amorphous phase of ZnSnO₃, reaction Zn-O + H2 → Zn-H + H-O of one molecule with one Zn-O bond, at one 2.06 Å bond picked as typical, with the attacked Zn bonded to 5 O, and the leaving O to 2 Sn and 2 Zn at angles of 104°, 109° and 110° to the bond; PBE0-D3(BJ) on r²SCAN+rVV10 geometries (remark: the same calculation in r2SCAN+rVV10 missed its lab check on reaction energies; a learned potential made the glass; the search is unsure in glasses with a metal; reducing the cations instead may be far more favourable; the attacked bond doesn't fully break); energy of reaction from the separated gas molecule and glass, negative when energetically favored 1.53 eV
Si–O bond cleavage in Si(OH)F₂-OSiH₃ (a cluster model of SiO₂) by OH⁻ in aqueous solution, 2 further explicit waters, etchant at 1 mol/L, associative path; r²SCAN-D4/SMD//B3LYP-D4 (remark: this method missed its lab check; the change with temperature is unreliable); log10 of the Eyring rate constant per bond (s⁻¹) at 80 °C and 1 M etchant 5.6
free-standing puckered GeSe ML with S at one Se site; dielectric-dependent range-separated hybrid r²SCAN; charge state with the lowest formation energy at midgap EF 0.00 e; single stable charge state 0.00 e
gaseous MgCl(SMe), name: chloro(methanethiolato)magnesium; G0W0@ωB97X-D3(BJ)//ωB97X-D3(BJ) (remark: not checked against measurements); negative of the energy of occupied level 2 relative to vacuum, counted from the highest, degenerate levels grouped 10.1 eV; negative of the energy of occupied level 3 relative to vacuum, counted from the highest, degenerate levels grouped 11.6 eV; negative of the energy of occupied level 4 relative to vacuum, counted from the highest, degenerate levels grouped 12.6 eV; negative of the energy of occupied level 5 relative to vacuum, counted from the highest, degenerate levels grouped 12.9 eV; negative of the energy of occupied level 6 relative to vacuum, counted from the highest, degenerate levels grouped 15.1 eV; negative of the energy of occupied level 7 relative to vacuum, counted from the highest, degenerate levels grouped 19.9 eV
4H-carborundum, interstitial Si, 4H polytype, charge +1, spin 1/2, about C1 symmetry, nucleus: Si with 3 C at 1.84 to 1.86 Å and 6 Si at 2.31 to 2.36 Å, part of the defect, 2.36 Å from the atom with the most spin; PBEsol on HSE06 geometries (remark: this charge is never the stable one; probably depends on the cell's size; sensitive to the k-mesh); net unpaired spin inside the atomic Voronoi polyhedron 0.035 electrons
HfO₂ (polar orthorhombic Pca2₁) doped with Y on 6.25% of the cation sublattice and charge-balanced by vacancies on 1.56% of O sites, (111) film at -3% biaxial strain, one quasi-random Hf30Y2O63 cell, uniform polarization reversal with the polar and spacer layers swapping roles; HSE06 on r²SCAN+rVV10 geometries; computed band gap (at the transition state) 5.20 eV
HCO adsorbed on Ru(10-15) precovered with 1.8 PhEt per nm², 1.69 nm² cell, PhEt: ethylbenzene; rev-vdW-DF2; net charge of the adsorbed species by Bader analysis -0.56 e; adsorption-induced work function change 0.07 eV; highest harmonic vibrational frequency of the adsorbate 2755 cm^-1
bare WC(0001), ending in W, ordered monolayer of the thiol C12H26S (R-SH → RS* + ½ H2, R = dodecyl), 3.9 molecules per nm², 2 per cell; rev-vdW-DF2 (remark: this kind of calculation missed its lab check; such changes were mostly too negative); ΔΦ -2.16 eV
the gas-phase dissociative electron attachment e⁻ + Co(SiH3)(CO)4 → Co(SiH3)(CO)3⁻ (rearranged) + CO; r²SCAN-D4//ωB97X-D3(BJ) (remark: not checked against measurements; the double hybrid and the other functionals disagree); 0 K thermochemical threshold energy -0.61 eV
amorphous In-Ga-Zn oxide (In:Ga:Zn = 1:2:1), Ga atom (bonded to 5 O; 3.88 Å from the defect) at an O vacancy (charge 0; the missing O was bonded to 1 In and 2 Zn; nearest metals Zn at 1.6 Å, In at 1.6 Å, Zn at 1.9 Å, Ga at 3.4 Å and Ga at 3.6 Å); LAK on r²SCAN geometries (remark: such values missed their lab check; a learned potential made the glass; the sign means little, as η is near 1); ⁷¹Ga quadrupolar coupling constant C_Q 9.0 MHz
initially bare tetragonal SrTiO3(001), SrO-ended, after adsorbing 7.4 HF per nm², 1.21 nm² cell; r²SCAN+rVV10 (remark: a rebuilt layer, which a real surface needn't reach); average Bader charge before modification on lifted surface O bonded to 2 added H -1.39 e; ⟨q_Bader⟩ after modification, lifted surface O bonded to 2 added H -1.27 e; average pre-modification O–Sr bond distance over the unbroken backbonds of lifted surface O coordinated to 2 added H 2.758 Å; average length of the intact O–Sr back bonds after surface modification (lifted surface O bonded to 2 added H) 2.701 Å
gaseous NMe3, name: trimethylamine; G0W0@ωB97X-D3(BJ)//ωB97X-D3(BJ) (remark: not checked against measurements); negative of the energy of occupied level 8 relative to vacuum, counted from the highest, degenerate levels grouped 23.0 eV; negative of the energy of occupied level 9 relative to vacuum, counted from the highest, degenerate levels grouped 28.6 eV
amorphous As2Se3, reaction As-Se + HF → As-F + H-Se of one molecule with one As-Se bond, at one 2.4 Å bond picked as typical, with the attacked As bonded to 3 Se, and the leaving Se to 2 As at an angle of 106° to the bond; PBE0-D3(BJ) on r²SCAN+rVV10 geometries (remark: a learned potential made the glass; the highest of 2 saddles; a higher saddle may lie on the way); computed gamma-point energy gap of the simulation cell at the TS geometry 2.52 eV
α-Al2O3 in R-3c, Ca on Al's site next to Y on Al's site, charge 0, spin 1/2, about C1 symmetry; HSE06; total aluminum spin population -0.02 electrons; total calcium spin population 0.00 electrons; total oxygen spin population 1.01 electrons; total yttrium spin population 0.01 electrons
Ge(111), with one Cl on each top Ge atom, etch step F(g) → F (on the site's own Ge), with none of the surface's bonds parted (the first reaction of F• near the Ge-Ge back bond of (*Ge)3GeCl), 1.25 nm² cell; HSE06-D3(BJ)//r²SCAN+rVV10 (remark: this method missed its lab check on barriers; a barrierless path may exist; a state is metallic, and so sensitive to the k-mesh; another bond may react more easily; its electronic state is in doubt; semilocal DFT tends to lower or remove radicals' barriers; the etchant has already bound at the start; the saddle covers only part of the step; the saddle may be that of another motion); Ea (reverse) 0.20 eV
Al₂SbAs in #115, Bi substitutional on As, an ordered alloy, with the pure elements as reservoirs; HSE06 (remark: not checked against measurements); defect formation energy at mid-gap 1.20 eV; ground-state defect charge for EF − EV = Eg/2 0.00 e; energy of formation for net charge 0 with the electron chemical potential at the VBM 1.20 eV
amorphous indium zinc oxide with an atomic In:Zn ratio of 1:2, Zn atom (bonded to 4 O and 1 H; to 5 O without the defect; 1.97 Å from the defect) at an O vacancy holding one H (charge +1; as H on metal; the missing O was bonded to 1 In and 3 Zn; nearest metals Zn at 1.7 Å, In at 1.9 Å, Zn at 2.2 Å, Zn at 2.7 Å and In at 3.3 Å); HSE06 on r²SCAN geometries (remark: such values missed their lab check; a learned potential made the glass; the sign means little, as η is near 1); nuclear quadrupole coupling constant C_Q of ⁶⁷Zn 13.1 MHz
monoclinic HfO₂(001) bearing 7.6 bridging OH per nm² (hydroxylated), reaction O-H* + O-GaMe2* → (O)2GaMe* + CH4 (later ligand exchange; following O-H* + GaMe3 → O-GaMe2* + CH4; the grafted Ga is bonded to two O of the surface), 1.06 nm² cell; HSE06-D3(BJ)//r²SCAN+rVV10 (remark: may be largely strain); computed gap between the highest occupied and lowest unoccupied levels of the reacted thin slab (surface states included, any gaseous product removed) 5.71 eV; highest occupied level of the slab relative to the vacuum level after the reaction and removal of any gaseous product -7.37 eV; vacuum-aligned lowest empty level of the slab after reaction and purge of any gaseous product -1.65 eV
bare (101̄0)-oriented GaN surface, ordered monolayer of the alcohol C8H18O (R-OH → RO* + H*, R = octyl, H* on a surface anion), 4.06 molecules per nm², 2 per cell; rev-vdW-DF2 (remark: this kind of calculation missed its lab check); monolayer thickness d between the uppermost atoms of the uncoated substrate and of the molecules, neglecting H 8.7 Å
H diffusion along the Σ9 (114)[11̄0] STGB in fcc Ir; r2SCAN (remark: this method missed its lab check); solute segregation energy from the preferred site in bulk iridium (negative for binding) -0.80 eV
GdScO₃ with the perovskite structure, (110) film at -2% biaxial strain, space group Pnma; DD-PBE0 on r²SCAN+rVV10 geometries (remark: not checked against measurements; 4f levels left out); computed band gap 6.51 eV
amorphous indium zinc oxide with an atomic In:Zn ratio of 1:5, O atom (bonded to 1 In and 3 Zn; to 1 In and 4 Zn without the defect; 3.25 Å from the defect) at an O vacancy holding one H (charge -1; as H on metal; the missing O was bonded to 1 In and 3 Zn; nearest metals Zn at 1.9 Å, Zn at 2.0 Å, Zn at 2.1 Å, In at 2.6 Å and Zn at 3.1 Å); LAK on r²SCAN geometries (remark: such values missed their lab check; a learned potential made the glass; metals trap two of the electrons, and in HSE06 such forms are almost never as stable as charge +1); NQCC C_Q for ¹⁷O -1.97 MHz
Cu2Al3 in P-3m1, free-standing 0.86 nm diameter [0001] nanowire, 20 atoms per repeat, as Al12Cu8; PBEsol on rescaled r²SCAN geometries (remark: this method missed its lab check on elements' work functions); WF 4.59 eV
HBr on AlN(101̄0) with each top-layer Al capped by one F and each top-layer N by one H, coverage 1.08 per nm², intact; r²SCAN+rVV10 (remark: not checked against measurements); adsorption energy, negative when adsorption is favourable -0.44 eV
rutile SnO2 in P42/mnm, Ga on Sn's site next to a vacancy of O, charge +2, spin 1/2, about Cs symmetry, nucleus: Sn with 6 O at 2.02 to 2.21 Å, 2.21 Å from the atom with the most spin; DD-PBE0 on HSE06 geometries; net unpaired spin inside the atomic Voronoi polyhedron -0.005 electrons
the Si vacancy on Si-terminated C11b WSi2(112), top atoms shifted to the lowest form found in the cut's own cell; RPBE + transition-state theory with r²SCAN vibrations (remark: the same calculation in r2SCAN missed its lab check on pure metals' adatoms; may depend on the cell's size; this form of the face wouldn't be stable in equilibrium); decimal logarithm of the defect diffusivity in cm²/s for surface migration across [111̄] at 300 °C -4.5
Ga dangling-bond centre with two As and one O neighbours near the interface of Al₂O₃ and cation-terminated In₀.₅Ga₀.₅As(001), 0.5 Å into the In0.5Ga0.5As from interface 1, the upper cation-terminated (001) face of In0.5Ga0.5As against Al2O3, total charge 0, reaction: Ga-H → H in one of that atom's back bonds; r²SCAN + harmonic transition-state theory (remark: one path at one site in one model; the bonds that change differ from those named; only H's modes are counted, with one too many at the saddle; no tunnelling; not checked against measurements); deuterium kinetic isotope effect (kH/kD) on the forward rate constant at 125 °C 1.5; deuterium kinetic isotope effect (kH/kD) on the forward rate constant at 400 °C 1.2
oxygen vacancy with F added, close to the interface between Al₂O₃ and In-terminated InP(001), 0.1 Å into the amorphous Al2O3 from interface 1, the upper cation-terminated (001) face of InP against Al2O3; HSE06 (remark: one site in one model; includes a wider rearrangement of the stack; not checked against measurements); reaction energy ΔE of passivation by atom exchange with F₂ molecules, for a Fermi level in the middle of the InP band gap (ΔE < 0 if exothermic) -5.60 eV; energy of passivation by HF with release of 1/2 H₂ (exothermic if negative), Fermi level at mid-gap of InP -2.69 eV
initially bare NbN(100) with 1.3 N per nm² removed and 3 F put in place of each, 0.78 nm² cell; RPBE//r²SCAN+rVV10; work function (WF) 4.86 eV; shift in work function (ΔΦ) caused by the surface modification 1.86 eV
Al/Ta co-doped orthorhombic Pbcn Hf₀.₅Zr₀.₅O₂ with 6.25% Al and 6.25% Ta on the cation sites, clamped to the polar phase's (001) plane at -2% biaxial strain, in its own lowest orientation, one quasi-random Hf14Zr14Al2Ta2O64 cell; r²SCAN+rVV10; mean atomic charge of Al from Bader analysis 2.60 e; mean atomic charge of Hf from Bader analysis 2.73 e; mean atomic charge of Zr from Bader analysis 2.70 e; mean atomic charge of Ta from Bader analysis 3.05 e; mean atomic charge of O from Bader analysis -1.36 e
wolfram in #229, ordered alloy with platinum at a site fraction x = 1/16 on the tungsten sublattice, neutral W15Pt cell of symmetry Pm-3m, in tension along [100], other stresses relaxed; r2SCAN (remark: not checked against measurements; earlier instabilities weren't tested); tensile σ_ideal (first true-stress peak) 23.3 GPa; engineering tensile strain at peak stress 15 %; relative change in ideal tensile strength (ITS) compared with the undoped material -27.8 %
breaking of the Si-Si bond in SiH₂(NH₂)-SiH₃ by HF in water (silicon-rich nitride modelled as a cluster), 3 further explicit waters, etchant at 1 mol/L, associative path; ωB97M-V/C-PCM//B3LYP-D4 (remark: this method missed its lab check; probably overstates the barrier, as another protonated group would leave first); Gibbs free energy barrier at 25 °C (largest rise from the reactants or any preceding minimum) 87.9 kJ/mol; log10 of the Eyring rate constant per bond (s⁻¹) at 25 °C and 1 M etchant -2.6